DFT results

We ran HSE06 on a Na_Ga center in gallium nitride (GaN) (charge 0, spin 1, about Cs symmetry, nucleus: Na with 4 N at 2.18 to 2.25 Å, part of the defect, 2.25 Å from the atom with the most spin) (remark: the isotropic part lacks core polarization) and found that its principal component of the sodium-23 hyperfine interaction closest to zero is -0.24 MHz, its intermediate-magnitude principal value of the ²³Na hyperfine tensor is -5.36 MHz and its principal ²³Na hyperfine coupling constant (largest in magnitude) is -19.2 MHz.